Calculated properties

PBEsol predicts that the (11-20) surface of H2 La1 Ni1 Sn1 [P63/mmc, hexagonal] (film 8.9 angstroms in thickness) (remark: doubtful: it includes the strain energy of another functional's geometry) has a surface energy of 1.29 J/m2.